formula & space group & theory & average hole effective mass [m_0] \\
\hline
Tl$_{2}$HgSiSe$_{4}$ & I-42m & r2SCAN+rVV10, without spin-orbit coupling, averaged at 300 K, over all directions & 0.75 \\
BiGaO$_{3}$ & Pnma & r2SCAN+U+rVV10, without spin-orbit coupling, averaged at 300 K, over all directions & 1.39 \\
CuIn$_{2}$AsTe$_{2}$ & I-4m2 & r2SCAN+rVV10, without spin-orbit coupling, averaged at 300 K, over all directions & 0.47 \\
Al$_{2}$SiSe & I-42d & r2SCAN, averaged at 300 K, over all directions & 0.59 \\
Sr3SiO5 & I4/mcm & r2SCAN, averaged at 300 K, over all directions & 1.89 \\
luzonite Ga$_{0.75}$Al$_{0.25}$As & - & r2SCAN+rVV10, without spin-orbit coupling, averaged at 300 K, over all directions & 0.40 \\
Bi2Te2O5(TeO3)2 & P21/c & r2SCAN, averaged at 300 K, over all directions & 5.88 \\
Ti$_{3}$SnO$_{8}$ & Immm & r2SCAN, without spin-orbit coupling, averaged at 300 K, over all directions & 1.94 \\
CaBiO$_{2}$Cl & P2$_{1}$/m & r2SCAN+rVV10, averaged at 300 K & 1.94 \\
LaAsO$_{3}$ & P2$_{1}$/c & r2SCAN+rVV10, averaged at 300 K & 2.80 \\
Ag$_{2}$Al$_{2}$SeS$_{3}$ & C2 & r2SCAN+rVV10, averaged at 300 K & 1.79 \\
Zn$_{3}$BeO$_{4}$ & I-42m & r2SCAN+rVV10, averaged at 300 K & 1.68 \\
K2Ga4O7 & P-31m & r2SCAN+rVV10, averaged at 300 K & 2.47 \\
CuAlP$_{2}$S$_{6}$ & R3 & r2SCAN, averaged at 300 K, over all directions & 1.32 \\
Bi$_{3}$ScS$_{6}$ & R-3 & r2SCAN+rVV10, without spin-orbit coupling, averaged at 300 K, over all directions & 1.37 \\
CsLaZnS3 & Cmcm & r2SCAN+rVV10, without spin-orbit coupling, averaged at 300 K, over all directions & 2.02 \\
TlTaWO6 & Ima2 & r2SCAN+rVV10, averaged at 300 K & 5.44 \\
InAl$_{2}$As$_{3}$ & Cc & r2SCAN, without spin-orbit coupling, averaged at 300 K, over all directions & 0.52 \\
LiLuS2 & R-3m & r2SCAN+rVV10, without spin-orbit coupling, averaged at 300 K, over all directions & 0.89 \\